Computed values

Compound, Symmetry, Case, Theory, Remark, Result
alpha-Al2O3, R-3c, "Ag on Al's site, charge -1, spin 1/2, about C1 symmetry, nucleus: Al with 6 O at 1.82 to 2.01 Å, 2.83 Å from the atom with the most spin", DFT-HSE06, -, aluminum-27 nuclear quadrupole coupling eQV_zz/h 1.99 MHz; asymmetry parameter of the electric-field-gradient (EFG) tensor 0.83; atomic spin population (Voronoi partitioning) -0.002 electrons; integrated s spin density inside the atomic PAW sphere -0.001 electrons; p-orbital spin population in the atom's PAW sphere -0.001 electrons; d-orbital spin population in the atom's PAW sphere -0.001 electrons
AlN, -, "complex of a zirconium dopant on an aluminum site and an yttrium dopant on an aluminum site, charge 0, spin 1/2, about Cs symmetry, nucleus: Al with 4 N at 1.86 to 1.90 Å, 3.21 Å from the atom with the most spin, mean of 2 alike", DFT-HSE06, "the sign means little, as η is near 1", aluminum-27 nuclear quadrupole coupling eQV_zz/h 2.12 MHz; asymmetry parameter of the electric-field-gradient (EFG) tensor 0.94